the gas-phase dissociative ionization e⁻ + InMe2(SiMe3) → InMe2 + SiMe3⁺ + 2 e⁻ by PBE0-D3(BJ)//ωB97X-D3(BJ) (remark: not checked against measurements) -> thermochemical threshold energy at 0 K 8.78 eV